DFT results

Q: What does DFT (r2SCAN) give for Pt3Ti (space group Pm-3m) (L12 structure)?
A: The net Bader atomic charge of Pt, site with 8 Pt plus 4 Ti nearest neighbors is -0.56 e and the Bader atomic charge on Ti, site with 12 Pt neighbours is 1.68 e.

Q: What does LAK on r²SCAN geometries give for a Ga atom (bonded to 4 O; 3.31 Å from the defect) at an O vacancy holding two H (charge +2; as one H on metal and a hydroxyl; the missing O was bonded to 3 Ga; nearest metals Ga at 1.9 Å, Ga at 2.3 Å, Ga at 2.5 Å, Ga at 2.7 Å and Ga at 2.9 Å) in Ga2O3 in the amorphous state (remark: such values missed their lab check; a learned potential made the glass)?
A: The C_Q (e²qQ/h) of ⁷¹Ga is 18.9 MHz.